According to PBEsol, TiCuAl5 (space group P4/mmm) has a B_0 of 107 GPa. According to N12, LiAlI4 (space group I-4) (remark: doubtful: it relaxed to a cell whose proportions differ from the given one's by over 8%) has a B_0 of 2 GPa. At the PET-OMat-S (machine-learned potential) level, MgZrAuAg (space group F-43m) shows a B_0 of 98 GPa. According to MACE-MPA-0 (machine-learned potential), Mn4Al3In (space group I4/mmm) (remark: doubtful: it relaxed to a cell whose proportions differ from the given one's by over 8%) has a B_0 of 130 GPa. According to PBEsol, ZrAuGa (space group F-43m) has a B_0 of 131 GPa. At the HSE06 level, Ir2ZnAl (space group P4/mmm) shows a B_0 of 239 GPa. At the rVV10 level, RhCu (space group Pm-3m) shows a B_0 of 175 GPa. According to rev-vdW-DF2, BSeF (space group P3m1) has a B_0 of 36 GPa. At the PET-MAD-S 1.6 (machine-learned potential) level, Li2SrCaAs2 (space group P-3m1) shows a B_0 of 44 GPa. According to PBEsol, Mg2Ni3In (space group R-3m) has a B_0 of 113 GPa. According to PET-OMat-S (machine-learned potential), TaMoN2 (space group P-6) has a B_0 of 323 GPa. At the HISS level, ScInN2 (space group Cm) shows a B_0 of 154 GPa.